DFT results

YGaCO in C2/m by r2SCAN => unit-cell edge length a 6.020 Å, unit-cell edge length b 3.476 Å, c-axis lattice parameter 10.65 Å, volumetric mass density 5.664 g cm⁻³, average distance from each atom to its closest neighbor 2.096 Å, mean Ga–neighbor distance (4 nearest neighbors) 2.072 Å
CsRbAgSb in P21/m, neutral Sb vacancy, 32-atom cell, from the pure elements by r2SCAN+D4 (remark: doubtful: it includes the strain energy of another functional's geometry) => ΔE_f 3.23 eV
AuPd2Sr4 in R-3m by PBEsol => volume per atom 29.2 Å3/atom
Ag3Pd in P63/mmc, point defect Pt_Ag, 1 out of 18 by LDA (remark: doubtful: it includes the strain energy of another functional's geometry) => substitutional energy 0.17 eV
CaGa2PtRh in P4/nmm, (100)-oriented surface, d_slab = 4.2 Å by r2SCAN+rVV10 => vacuum work function 3.96 eV
As3Cd2KZn2 in R-3m, (11-20)-oriented surface, d_slab = 8.4 Å by SG4 => valence band maximum below the vacuum level 3.94 eV
Hf2MgNi2, (100) thin film, thickness: approx. 7 Å, indexing: ordered cell, substitution: Sc for outermost Hf by PBEsol => theoretical band gap 0.00 eV
VMoO5 in Cm by MACE-MPA-0 (machine-learned potential) => lowest zone-center optical phonon frequency (negative if imaginary) 66.07 cm⁻¹
Hf4Co7Ge6 in Im-3m, W substituting for Co (6-fold site), 1 in 14 by HSE06 => N(E) within ~0.4 eV of E_F 0.279 states/eV per atom
CMgTi2 in P63/mmc, (10-10)-oriented surface, d_slab = 13.3 Å by r2SCAN => N(E) within ~0.2 eV of E_F 0.686 states/eV per atom
CdI2-type Br2Co, atomically thin sheet, 4 layers thick by vdW-DF-cx+U+SOC => max. atomic spin moment m_s 2.639 μ_B, maximum magnitude of the site-projected orbital moment 0.151 μ_B
CuScY in I4mm by HSE06 => N(E) within ~0.2 eV of E_F 0.707 states/eV per atom, average v_F 3.035 10⁵ m/s
beta-Cr2N in P-31m, (10-10) surface, 16.3 Å film by LDA => N(E) within ~0.2 eV of E_F 0.981 states/eV per atom
GaInO4Zn in R3m, point defect Br_O (next to 3 Ga), 1 out of 28 by MACE-MPA-0 (machine-learned potential) => substitutional energy 4.79 eV
β-TeI in C2/m, Bi substituting for Te (5-fold site), 1 in 12 by r2SCAN+D3(BJ) => unit-cell edge length a 15.71 Å, unit-cell edge length b 4.227 Å, c-axis lattice parameter 12.24 Å, ⟨d⟩ from the doped site to its 5 NNs 3.169 Å, relative change in volume per atom 0.168 %
ordered BiSbS1.5Se1.5 in Pmc21, atomically thin sheet, 1-layer-thick film by r2SCAN+D3(BJ) => theoretical smallest valence-to-conduction band gap at the same k-point 1.307 eV